Simulation summary

transition-state theory on HSE06-D3(BJ)//r2SCAN+rVV10 gives the reaction C3H9Si* + H2 → C3H10Si + H* at a full inhibitor layer of (dimethylamino)trimethylsilane (bound by SiMe3(NMe2) + H* → SiC3H9* + C2H7N; 3.0 per nm²) on hydroxylated m-ZrO$_{2}$(-111) with 4.5 bridging OH/nm² (surface cell area 1.33 nm², p = 10 Pa) (remark: r2SCAN+rVV10 missed its lab check on layers' densities and losses; with estimated vibrations) a common logarithm of the forward reaction rate coefficient (per second, from the adsorbed state) at 250 °C of -10.8.

transition-state theory on HSE06-D3(BJ)//r2SCAN+rVV10 gives the reaction O-[C6H11]* + HfCl4 → O-HfCl3* + [C6H11]Cl at a full inhibitor layer of 3-hexyne (bound by hexyne + H* → C6H11*; 2.7 per nm²), less one molecule per cell, on amorphous MoO$_{3}$ with 4.1 × 10¹⁴ OH/cm² (model of Mo native oxide) (surface cell area 1.46 nm², p = 10 Pa) (remark: not checked against measurements; a structure isn't fully relaxed; from a constrained structure, not a true saddle; one patch of a glass that a learned potential made; with estimated vibrations) a common logarithm of the forward reaction rate coefficient (per second, from the adsorbed state) at 250 °C of -8.5.

transition-state theory on optB88-vdW//r2SCAN+rVV10 predicts that the reaction RuO4 → RuO3* + O* at a full inhibitor layer of benzotriazole (bound by benzotriazole → C6H4N3* + ½ H2; 4.7 per nm²), less one molecule per cell, on clean (111) surface of copper (surface cell area 1.48 nm², p = 10 Pa) (remark: not checked against measurements; from a constrained structure, not a true saddle; its electronic state is in doubt; the adsorbed precursor is ionized, so this holds only at about one per cell; the inhibitors move aside, over an unknown barrier; the rate leaves out the wait in a deeper state, so may be far too fast; the top may be a constrained point on the way into the layer; with estimated vibrations) has a common logarithm of the forward reaction rate coefficient (per second, from the adsorbed state) at 250 °C of 9.5.

transition-state theory on optB88-vdW//r2SCAN+rVV10 predicts that the reaction O-[C3H9Si]* + Hf(MeCp)2Me(OMe) → O-Hf(MeCp)2(OMe)* + [C3H9Si]Me (Hf(MeCp)2Me(OMe) = methoxo(methyl)bis(methylcyclopentadienyl)hafnium) at a full inhibitor layer of (dimethylamino)trimethylsilane (bound by SiMe3(NMe2) + H* → SiC3H9* + C2H7N; 2.5 per nm²), less one molecule per cell, on amorphous HfO2 with 6.7 OH per nm² (1.19 nm² cell, gas at 10 Pa) (remark: not checked against measurements; an unconfirmed saddle; one patch of a glass that a learned potential made; with estimated vibrations) has a common logarithm of the forward reaction rate coefficient (per second, from the adsorbed state) at 250 °C of -20.4.

transition-state theory on rev-vdW-DF2//r2SCAN+rVV10 gives the reaction MeSO3H → O3SMe* + H* (by O-H scission, opening one of the surface's Si-N bonds; MeSO3H = methanesulfonic acid) on amorphous Si3N4 with 4.3 NH2 and 4.3 NH per nm² (1.16 nm² cell, gas at 10 Pa) (remark: this method missed its lab check on sticking probabilities; a higher saddle may lie on the way; its edge-sharing tetrahedra may be unusually reactive; one patch of a glass that a learned potential made; the slab has a lower form; with estimated vibrations) a common logarithm of the forward reaction rate coefficient (per second, from the adsorbed state) at 250 °C of 12.5.

transition-state theory on HSE06-D3(BJ)//r2SCAN+rVV10 gives the reaction [CHO2]* + MoCl5 → Cl* + [CHO2]MoCl4* at a full inhibitor layer of HCOOH (bound by HCOOH + OH* → CHO2* + H2O; 4.5 per nm²), less one molecule per cell, on amorphous Al$_{2}$O$_{3}$ surface bearing 7.2 OH groups per nm² (surface cell area 1.11 nm², p = 10 Pa) (remark: not checked against measurements; one patch of a glass that a learned potential made; the slab has a lower form; with estimated vibrations) a common logarithm of the forward reaction rate coefficient (per second, from the adsorbed state) at 400 °C of 1.1.

transition-state theory on HSE06-D3(BJ)//r2SCAN+rVV10 gives the reaction Hf(NMe2)4 → Hf(NMe2)3* + NMe2* (Hf(NMe2)4 = tetrakis(dimethylamido)hafnium) at a full inhibitor layer of butylphosphonic acid (bound by BuPO3H2 + OH* → PC4H10O3* + H2O; 5.6 per nm²), less one molecule per cell, on Cu native-oxide surrogate, Cu$_{2}$O(100) with 5.6 bridging OH per square nanometer (surface cell area 1.43 nm², p = 10 Pa) (remark: not checked against measurements; from a constrained structure, not a true saddle; the reference layer relaxed to a lower form; with estimated vibrations) a common logarithm of the forward reaction rate coefficient (per second, from the adsorbed state) at 250 °C of -67.5.

transition-state theory on rev-vdW-DF2//r2SCAN+rVV10 gives the reaction iPrOH → C3H7O* + H* (by C-H scission; iPrOH = isopropanol) on clean (110) surface of molybdenum (surface cell area 1.12 nm², p = 10 Pa) (remark: this method missed its lab check on sticking probabilities; with estimated vibrations) a common logarithm of the forward reaction rate coefficient (per second, from the adsorbed state) at 250 °C of 7.8.

transition-state theory on rev-vdW-DF2//r2SCAN+rVV10 predicts that the reaction [S]* + Ta(NMe2)5 → NMe2* + [S]Ta(NMe2)4 (Ta(NMe2)5 = pentakis(dimethylamido)tantalum) at a full inhibitor layer of butanethiol (bound by BuSH → C4H9* + S* + ½ H2; 2.7 per nm²) on clean (110) surface of tungsten (surface cell area 1.48 nm², p = 10 Pa) (remark: not checked against measurements; with estimated vibrations) has a common logarithm of the forward reaction rate coefficient (per second, from the adsorbed state) at 250 °C of -15.5.

transition-state theory on optB88-vdW//r2SCAN+rVV10 gives the reaction RuCpEt(CO)2 → Ru(C5H5)Et(CO)* + CO* (RuCpEt(CO)2 = dicarbonyl(cyclopentadienyl)(ethyl)ruthenium) at a full inhibitor layer of butanethiol (bound by BuSH → C4H9S* + ½ H2; 5.7 per nm²) on clean (0001) surface of ruthenium (surface cell area 1.57 nm², p = 10 Pa) (remark: not checked against measurements; a structure isn't fully relaxed; a surface atom is drawn up, over an unknown barrier; from a constrained structure, not a true saddle; the inhibitors move aside, over an unknown barrier; with estimated vibrations) a common logarithm of the forward reaction rate coefficient (per second, from the adsorbed state) at 250 °C of -38.4.

transition-state theory on HSE06-D3(BJ)//r2SCAN+rVV10 gives the reaction O-[C4H12NSi]* + Ru(EtCp)2 → O-Ru(EtCp)* + [C4H12NSi]EtCp* (Ru(EtCp)2 = bis(ethylcyclopentadienyl)ruthenium) at a full inhibitor layer of bis(dimethylamino)dimethylsilane (bound by SiMe2(NMe2)2 + H* → SiC4H12N* + C2H7N; 2.0 per nm²), less one molecule per cell, on amorphous TiO$_{2}$ surface bearing 4.1 OH groups per nm² (surface cell area 1.46 nm², p = 10 Pa) (remark: not checked against measurements; an unconfirmed saddle; one patch of a glass that a learned potential made; with estimated vibrations) a common logarithm of the forward reaction rate coefficient (per second, from the adsorbed state) at 250 °C of -23.6.

transition-state theory on optB88-vdW//r2SCAN+rVV10 predicts that the reaction Hf(NMe2)4 → Hf(NMe2)3* + NMe2* (Hf(NMe2)4 = tetrakis(dimethylamido)hafnium) at a full inhibitor layer of pyridine (bound by pyridine → C5H4N* + H*; 3.8 per nm²) on clean (001) surface of C54-type TiSi$_{2}$ (surface cell area 1.57 nm², p = 10 Pa) (remark: not checked against measurements; an unconfirmed saddle; the inhibitors move aside, over an unknown barrier; the slab has a lower form; with estimated vibrations) has a common logarithm of the forward reaction rate coefficient (per second, from the adsorbed state) at 250 °C of -19.2.

transition-state theory on optB88-vdW//r2SCAN+rVV10 predicts that the reaction O-H* + MoO2(acac)2 → O-MoO(OH)(acac)2* (MoO2(acac)2 = bis(acetylacetonato)dioxomolybdenum) on OH-terminated a-WO$_{3}$ (4.1 OH/nm²) as a model for tungsten native oxide (surface cell area 1.46 nm², p = 10 Pa) (remark: r2SCAN+rVV10 missed its lab check on sticking probabilities; a lower path may exist; one patch of a glass that a learned potential made; with estimated vibrations) has a common logarithm of the forward reaction rate coefficient (per second, from the adsorbed state) at 250 °C of 3.0.

transition-state theory on ωB97M-V//r2SCAN+rVV10 gives the reaction [C5H7O2]* + Ru(tmm)(CO)3 → [C5H7O2]Ru(tmm)(CO)2* + CO (Ru(tmm)(CO)3 = tricarbonyl(trimethylenemethane)ruthenium) at a full inhibitor layer of acetylacetone (enol) (bound by Hacac + OH* → C5H7O2* + H2O; 3.1 per nm²) on amorphous Ta$_{2}$O$_{5}$ surface bearing 4.7 OH groups per nm² (surface cell area 1.27 nm², p = 10 Pa) (remark: not checked against measurements; an unconfirmed saddle; one patch of a glass that a learned potential made; the slab has a lower form; with estimated vibrations) a common logarithm of the forward reaction rate coefficient (per second, from the adsorbed state) at 250 °C of -8.1.

transition-state theory on rev-vdW-DF2//r2SCAN+rVV10 gives the reaction Mo(MeCp)(CO)2(NO) → Mo(MeCp)(CO)2* + NO* (Mo(MeCp)(CO)2(NO) = dicarbonyl(methylcyclopentadienyl)(nitrosyl)molybdenum) on clean (0001) surface of cobalt (surface cell area 0.84 nm², p = 10 Pa) (remark: this method missed its lab check on sticking probabilities; a higher saddle may lie on the way; other bonds change too; with estimated vibrations) a common logarithm of the forward reaction rate coefficient (per second, from the adsorbed state) at 250 °C of 10.1.

transition-state theory on optB88-vdW//r2SCAN+rVV10 predicts that the reaction [C5H7O2]* + MoCl5 → Cl* + [C5H7O2]MoCl4* at a full inhibitor layer of acetylacetone (enol) (bound by Hacac → C5H7O2* + ½ H2; 3.4 per nm²) on TiN(100) (clean surface) (surface cell area 1.78 nm², p = 10 Pa) (remark: not checked against measurements; each molecule is taken to wait as the bound ion; from a constrained structure, not a true saddle; the adsorbed precursor is ionized, so this holds only at about one per cell; with estimated vibrations) has a common logarithm of the forward reaction rate coefficient (per second, from the adsorbed state) at 400 °C of -7.0.

transition-state theory on optB88-vdW//r2SCAN+rVV10 predicts that the reaction O-H* + HfCp(NMe2)3 → O-Hf(NMe2)3* + CpH (HfCp(NMe2)3 = (cyclopentadienyl)tris(dimethylamido)hafnium) on methylated a-SiO$_{2}$ (SiOCH model) with 2.8 Si-CH$_{3}$ and 1.4 OH per nm² (surface cell area 1.45 nm², p = 10 Pa) (remark: r2SCAN+rVV10 missed its lab check on sticking probabilities; one patch of a glass that a learned potential made; the slab may have a lower form; with estimated vibrations) has a common logarithm of the forward reaction rate coefficient (per second, from the adsorbed state) at 250 °C of 3.1.

transition-state theory on rev-vdW-DF2//r2SCAN+rVV10 predicts that the reaction Ru(tmm)(CO)3 → Ru(tmm)(CO)2* + CO* (and then CO leaves to the gas; Ru(tmm)(CO)3 = tricarbonyl(trimethylenemethane)ruthenium) on amorphous RuO$_{2}$ film on Ru(0001) bearing 3.8 OH/nm² (model of the native oxide on Ru) (surface cell area 1.57 nm², p = 10 Pa) (remark: this method missed its lab check on sticking probabilities; includes a change of the surface's moments; its electronic state is in doubt; one patch of a glass that a learned potential made; the adsorbed molecule has a nearly broken bond) has a common logarithm of the forward reaction rate coefficient (per second, from the adsorbed state) at 250 °C of 3.5.

transition-state theory on rev-vdW-DF2//r2SCAN+rVV10 predicts that the reaction Ru(tmm)(CO)3 → Ru(tmm)(CO)2* + CO* (Ru(tmm)(CO)3 = tricarbonyl(trimethylenemethane)ruthenium) at a full inhibitor layer of ethanol (bound by EtOH → C2H5O* + ½ H2; 4.2 per nm²), less one molecule per cell, on clean (111) surface of platinum (surface cell area 1.67 nm², p = 10 Pa) (remark: not checked against measurements; from a constrained structure, not a true saddle; the top may be a constrained point on the way into the layer; with estimated vibrations) has a common logarithm of the forward reaction rate coefficient (per second, from the adsorbed state) at 250 °C of 2.3.

transition-state theory on rev-vdW-DF2//r2SCAN+rVV10 predicts that the reaction N-H* + Mo(MeCp)(CO)2(NO) → N-Mo(CO)2(NO)* + MeCpH (Mo(MeCp)(CO)2(NO) = dicarbonyl(methylcyclopentadienyl)(nitrosyl)molybdenum) on AlN(0001) fully covered by NH$_{2}$ and NH$_{3}$ in a 3:1 ratio, one per top Al site (surface cell area 1.00 nm², p = 10 Pa) (remark: this method missed its lab check on sticking probabilities; a higher saddle may lie on the way; the polar slab has an unscreened field; with estimated vibrations) has a common logarithm of the forward reaction rate coefficient (per second, from the adsorbed state) at 250 °C of -14.8.